Computed values

MACE-MPA-0 (machine-learned potential) run on CdGeK₂Te₄ in I4̄2m finished: E_f = -0.61 eV/atom